Calculated properties

crystal; case; method; remark; E(+2/+1) − E_V, with E_V of amorphous In2O3 [eV]
V_O + Cl near the interface of a-HfO2 on a-In2O3; a-HfO2 side of interface 1, d = 2.0 Å; r2SCAN; "one site in one model; a metastable level in HSE06; the same calculation in HSE06 missed its lab check"; 0.24